At the WC level, the (110) surface of La2PAs (No. 123) (d_slab = 6.0 Å) shows a work function of 3.44 eV.
According to HSE06, the (100) surface of GaAl2PAs2 (No. 71) (d_slab = 5.4 Å) (remark: doubtful: this k-mesh is coarse for a metal) has a work function of 4.84 eV.
According to r2SCAN, a film, in (101) orientation, of VMo4Si3 (thickness: approx. 11 Å, indexing: ordered cell, substitution: W for outermost Mo) has a work function of 4.46 eV.
At the r2SCAN level, the (11-20) surface of Sc2SnN (No. 166) (d_slab = 8.2 Å) shows a work function of 3.32 eV.
According to r2SCAN, the (010) surface of Ag2GaS3 (Cc) (6.0 Å film) has a work function of 6.36 eV.
According to BEEF-vdW, a film, in (11-20) orientation, of BaPdP (thickness: approx. 8 Å, indexing: ordered cell) has a work function of 3.40 eV.
At the HSE06 level, a (001) film of La3Pt3P2 (about 8 Å thick (on the ordered crystal's own axes), with Pd for the outermost Pt) shows a work function of 3.45 eV.
At the MS-PBEl level, a nanosheet of TiSnSSe3 (remark: doubtful) shows a work function of 5.77 eV.
At the HSE06 level, the (100) surface of MgSc2Au2 (No. 127) (d_slab = 15.3 Å) shows a work function of 3.42 eV.
At the r2SCAN level, the (110) surface of In2Ge (No. 225) (d_slab = 4.8 Å) shows a work function of 4.35 eV.
According to rVV10, a nanosheet of Bi3Te4 (No. 166) (1 layer thick) has a work function of 4.48 eV.
According to HSE06, the (11-20) surface of MgSc2Au4In (No. 166) (d_slab = 4.7 Å) has a work function of 4.11 eV.
In experiments on Ga (Cmce), the work function is 4.4 eV (polycrystal). According to r2SCAN, the (001) surface of Ga-III (d_slab = 11.2 Å) (remark: doubtful) has a work function of 4.14 eV.
According to MS0, the (0001) surface of MoGe2 (No. 180) (d_slab = 6.7 Å) has a work function of 4.35 eV.
At the MS-PBEl level, the (110) surface of TiPdZnAl (No. 216) (d_slab = 6.5 Å) shows a work function of 4.32 eV.
According to r2SCAN, the (110) surface of HfTiCu (No. 107) (d_slab = 10.7 Å) has a work function of 4.00 eV.
At the PBEsol level, the (100) surface of Cu8Se (I4/mmm) (15.6 Å film) (remark: doubtful: the cells may differ in a second way, such as a distortion that only some of them made, so their differences needn't come from the stated change) shows a work function of 4.98 eV.
According to TASK, the (100) surface of MnIr2Ni6 (P-1) (8.6 Å film) (remark: not the ground state) has a work function of 4.41 eV.
At the PBEsol level, the (100) surface of Hf2CN (P4/nmm) (4.8 Å film) shows a work function of 3.56 eV.
At the optB86b-vdW level, the (110) surface of Sr2AgBi (No. 225) (d_slab = 5.6 Å) shows a work function of 3.14 eV.
According to PBEsol, a (11-20) film of LaZrPd2Sb2 (about 9 Å thick (on the ordered crystal's own axes)) has a work function of 3.71 eV.
At the r2SCAN level, a nanosheet of ZrSnSe4 shows a work function of 6.19 eV.
At the r2SCAN level, the (11-20) surface of Zn3Al (No. 166) (d_slab = 7.0 Å) shows a work function of 4.24 eV.
According to r2SCAN, the (10-10) surface of Sc2Ni3Si (No. 194) (d_slab = 4.3 Å) has a work function of 3.54 eV.